Calculated properties

| formula | symmetry | method | result |
|---|---|---|---|
| Ga3Au2Ba | C2/m, #12 | r2SCAN | ε″ (interband, 3 eV) 11; ε″ (interband, 5 eV) 5.2 |
| La8Au2In | C2/m | r2SCAN | ε″ (interband, 0.5 eV) 93; ε″ (interband, 0.75 eV) 60; ε″ (interband, 1 eV) 50; ε″ (interband, 1.25 eV) 42; ε″ (interband, 1.5 eV) 33; ε″ (interband, 2 eV) 22 |
| SnIrRhZr | I-4m2, #119 | r2SCAN | ε″ (interband, 3 eV) 19; ε″ (interband, 5 eV) 14 |
| InZn2Ag | Cm, #8 | r2SCAN | ε″ (interband, 0.5 eV) 93; ε″ (interband, 0.75 eV) 45; ε″ (interband, 1 eV) 32; ε″ (interband, 1.25 eV) 26; ε″ (interband, 1.5 eV) 25; ε″ (interband, 2 eV) 22 |
| NiVZr2 | P4/mmm, #123 | r2SCAN | ε″ (interband, 3 eV) 16; ε″ (interband, 5 eV) 11 |
| SrAu12Al6 | R-3m | r2SCAN | ε″ (interband, 0.5 eV) 164; ε″ (interband, 0.75 eV) 93; ε″ (interband, 1 eV) 56; ε″ (interband, 1.25 eV) 35; ε″ (interband, 1.5 eV) 26; ε″ (interband, 2 eV) 14 |
| Sn2CaSe4 | Cmcm, #63 | r²SCAN+rVV10 | ε″ (interband, 3 eV) 12; ε″ (interband, 5 eV) 12 |
| Tc4LaGe2 | Cmmm, #65 | r2SCAN | ε″ (interband, 0.5 eV) 45; ε″ (interband, 0.75 eV) 34; ε″ (interband, 1 eV) 22; ε″ (interband, 1.25 eV) 15; ε″ (interband, 1.5 eV) 18; ε″ (interband, 2 eV) 20 |